## LiMnIrO6 (lithium manganese iridium oxide) (space group P312, trigonal)
BEEF-vdW results
remark: doubtful: it includes the strain energy of another functional's geometry
enthalpy of formation: -1.14 eV atom⁻¹

## Li2CaZrAs4 (lithium calcium zirconium arsenide) (space group P4mm, tetragonal)
GGA-PBEsol results
N(E) within ~0.4 eV of EF: 0.272 states/eV per atom

## Hf-Ti-In compound HfTi5In6 (space group Immm, orthorhombic), neutral In vacancy (next to 1 Hf, 4 In and 7 Ti), 36-atom cell, from the pure elements
r²SCAN results
formation enthalpy: 2.41 eV

## FrLi2As (francium lithium arsenide) (space group Pmmn, orthorhombic), (010)-oriented surface, 14.1 Å film
TM results
calculated Eg^dir: 0.602 eV

## Cd2HgTe3 (space group Pmn21), (100) surface, 9.2 Å film
DFT-LDA results
VBM depth below vacuum: 5.36 eV

## ZnS2C2O6F6 (space group R-3), sheet, 2 layers
HSE06+D3 results
VBM depth below vacuum: 9.16 eV

## NiCo3SiGe (space group Pmn2_1, orthorhombic), neutral Ni-on-Co antisite defect (next to 5 Co, 3 Ge, 3 Ni and 2 Si), 24-atom cell, from the pure elements
HSE results
remark: doubtful: it includes the strain energy of another functional's geometry
formation enthalpy: -0.33 eV

## ordered Cd0.375Zn0.625Te (space group Pmm2, orthorhombic), Bi substituting for Te (site 5 of 6), 1 in 16
DFT-LDA results
remark: doubtful: it includes the strain energy of another functional's geometry
substitution energy E_sub: 1.66 eV

## CaSrBa2Se3S (space group Pm, monoclinic)
GGA-PBEsol results
enthalpy of formation: -2.07 eV atom⁻¹

## Be3HgSe4 (beryllium mercury selenide) (space group P-43m, cubic)
SCAN results
effective mass of electrons: 0.16 m_0

## RuSc2GeSi (space group C2/m, monoclinic)
HSE results
calculated band gap Eg: 0.00 eV

## ilmenite-type NbLiO3, Ba substituting for Nb, 1 in 8
DSH results
remark: doubtful
calculated largest spacing between adjacent energy levels near the Fermi level: 4.206 eV
experiment: undoped NbLiO3 (R3c): band gap = 4.0 eV (approximate value)